Simulation summary

compound & symmetry & case & method & surface formation energy [J m⁻²] \\
\hline
K2NiF4-type rubidium tetrachlorocadmate & - & (100) facet, t$_{film}$ = 10.4 Å & GGA-PBEsol & 0.15 \\
lithium bismuthide & P6$_{3}$/mmc & (10$\bar{1}$1) facet, t$_{film}$ = 11.2 Å & GGA-PBE & 0.61 \\